Calculated properties

1. reduced-density amorphous InGaZnO4 (ρ = 4.75 g cm⁻³), O atom (bonded to 2 In and 2 Zn; 3.58 Å from the defect) at interstitial H (charge -1; as a hydroxyl; nearest metals Ga at 2.5 Å, Zn at 2.7 Å, In at 2.8 Å, In at 3.1 Å and In at 3.1 Å): r2SCAN (remark: such values missed their lab check; a learned potential made the glass; metals trap two of the electrons, and in HSE06 such forms are almost never as stable as charge +1; includes a lasting rearrangement of the glass; the sign means little, as η is near 1) ¹⁷O quadrupolar coupling constant C_Q -1.97 MHz, η (EFG) 0.98